diamond-cubic Ge (Fd-3m), complex formed by a Li interstitial and B at a substitutional site, using measured cell parameters, net charge 0
functional: r²SCAN
average net Bader charge of 3 germanium atoms at a distance of 5.5 Å from the defect centre: 0.02 e

uncovered (100) face of Si0.5Ge0.5, reconstructed into asymmetric dimers with primitive (2×2) periodicity, surface Ge atom (bonded to 2 Si and Ge, and to Hf of the adsorbate; 0.2 Å below the adsorbate-free surface's top heavy atom) beside intact adsorbed Hf(NMe2)4, 0.82 nm⁻² coverage
functional: r2SCAN on r2SCAN+rVV10 geometries
remark: one random arrangement of the alloy; a bond of the surface opens
net Bader charge of the germanium atom in the ground state: -0.37 e
Bader atomic charge q(Ge) in the core-hole final state, hole charge counted: -0.76 e